HInLi2O8P2 (space group P21, no. 4) | r2SCAN shifted to the HSE06 gap | long-wavelength index of refraction: 1.62 | ion-clamped dielectric constant: 2.62 | real part of the complex refractive index at 589 nm: 1.63 | optical birefringence (λ → ∞): 0.015 | Δn at 589 nm: 0.016 | reciprocal dispersive power: 73